When the complex formed by a H interstitial and the Mg vacancy in rock-salt MgO (charge -1, atom: Mg with 6 O at 1.99 to 2.11 Å, 4.2 Å from the defect) is calculated with HSE06 ΔSCF on r2SCAN geometries (remark: such values missed their lab check, which had only other elements; the frozen core may make Mg's shifts 10 to 20% too large), the ΔEB(Mg 2p) relative to the perfect crystal is -0.67 eV.
We ran r2SCAN ΔSCF on the complex formed by Sn incorporated on the Zn sublattice and Mg incorporated on the Zn sublattice in wurtzite ZnO (charge +2, atom: Mg with 4 O at 1.93 to 2.03 Å, part of the defect) (remark: such values missed their lab check, which had only other elements; the frozen core may make Mg's shifts 10 to 20% too large) and found that its Mg 2p core-level shift with respect to Mg_Zn in the 0 charge state is 1.03 eV, its Mg 2p initial-state CLS vs. Mg_Zn (q = 0) is 1.02 eV and its final-state component of the Mg 2p CLS (vs. Mg_Zn with q = 0) is 0.01 eV.